First-principles data

| crystal | system | method | remark | thermochemical threshold energy at 0 K [eV] |
|---|---|---|---|---|
| gas-phase dissociative electron attachment e⁻ + Si(OH)(OEt)2 → Si(OEt)2⁻ + OH | - | ωB97M-V//ωB97X-D3(BJ) | not checked against measurements | 3.50 |
| gas-phase ion-pair formation e⁻ + MoCp2F2 → MoCpF2⁺ + Cp⁻ + e⁻ | - | PBE0-D3(BJ)//ωB97X-D3(BJ) | not checked against measurements; a ground state's spin is unsure | 7.70 |
| dissociative electron ionisation of isolated Ir(CO)(NO) (products: Ir(NO), CO⁺, 2 e⁻) | - | CCSD(T)//ωB97X-D3(BJ) | not checked against measurements; some of this molecule's thresholds have a large triples correction | 16.40 |
| the gas-phase dissociative electron attachment e⁻ + GeMe2F → GeMeF + CH3⁻ | - | B2GP-PLYP-D3(BJ)//ωB97X-D3(BJ) | not checked against measurements | 1.68 |
| gas-phase ion-pair dissociation e⁻ + TiCl$_2$I → TiClI⁺ + Cl⁻ + e⁻ | - | ωB97M-V//ωB97X-D3(BJ) | not checked against measurements | 8.79 |
| the gas-phase ion-pair formation e⁻ + HfCp2Me2 → HfCp2Me⁺ + CH3⁻ + e⁻ | - | ωB97M-V//ωB97X-D3(BJ) | not checked against measurements | 8.45 |
| the gas-phase dissociative ionization e⁻ + Et2O → CH3CHOCH2CH3⁺ + H + 2 e⁻ | parent molecule: diethyl ether | B2GP-PLYP-D3(BJ)//ωB97X-D3(BJ) | this method's mean absolute error is over its lab check's limit | 10.00 |
| gas-phase ion-pair formation e⁻ + Si(NH2)(OMe)2 → Si(OMe)2⁺ + NH2⁻ + e⁻ | - | ωB97M-V//ωB97X-D3(BJ) | not checked against measurements | 10.22 |